Computed values

## Au6TeSe6 (R-3m)
r2SCAN meta-GGA results
formation enthalpy: 0.12 eV per atom

## MgCdO2 (I-42d)
SevenNet-0 (machine-learned potential) results
formation enthalpy: -1.84 eV per atom

## Mo2RhCu (Pmmm)
GGA-PBEsol results
formation enthalpy: 0.01 eV per atom

## AcLaTl2Se4 (P2/m)
GGA-PBEsol results
formation enthalpy: -1.38 eV per atom

## MgHgZn2S4 (P-4m2)
GGA-PBEsol results
formation enthalpy: -0.80 eV per atom

## Ag3InSnBi (R3)
DFT-LDA results
remark: doubtful: it includes the strain energy of another functional's geometry
formation enthalpy: 0.10 eV per atom

## Hf6Sc2In (Immm)
rev-vdW-DF2 results
remark: doubtful: it includes the strain energy of another functional's geometry
formation enthalpy: -0.10 eV per atom

## Li6NO5I (F-43m)
WC results
formation enthalpy: -1.60 eV per atom

## MoW3N8 (P-6m2)
r2SCAN+rVV10+SOC results
formation enthalpy: -0.43 eV per atom

## IrNiCuAl (F-43m)
r2SCAN+rVV10 results
formation enthalpy: -0.40 eV per atom

## Ni3CuAl4 (P4/mmm)
optPBE-vdW results
formation enthalpy: -0.55 eV per atom

## Mg4IrCu (I422)
HSE06 hybrid DFT results
formation enthalpy: -0.32 eV per atom